DFT results

Bi2MgO6 in P321, temperature: 300, grain: 50
functional: Boltzmann equation in PET-MAD, on a structure that the potential relaxed and DFT didn't
mean lattice thermal conductivity at 300 K by the Boltzmann equation in a learned potential: 3.82 W/(m K)
lattice thermal conductivity in its best direction at 300 K by the Boltzmann equation in a learned potential: 3.83 W/(m K)
lattice thermal conductivity in its worst direction at 300 K by the Boltzmann equation in a learned potential: 3.79 W/(m K)
ratio of the best direction's lattice thermal conductivity to the worst's at 300 K by the Boltzmann equation in a learned potential: 1.01
mean lattice thermal conductivity with one isotope of each element at 300 K by the Boltzmann equation in a learned potential: 3.82 W/(m K)
mean width of the phonons, as a share of their frequency, at 300 K by the Boltzmann equation in a learned potential: 1.81 %

monoclinic MoTeCl₃O₂F₃ in Cm
functional: r2SCAN+rVV10
energy of formation: -1.77 eV per atom

orthorhombic Cd₃SeS₂ in Fdd2
functional: r2SCAN+rVV10
density: 5.09 g/cm³
energy above competing phases: 5 meV/atom
cohesive energy: 2.90 eV/atom

orthorhombic Ru₂Te₅ in Pbcn
functional: r2SCAN+rVV10, with independent particles
film's extinction coefficient k at 365 nm: 3.26
film's refractive index n at 365 nm: 3.52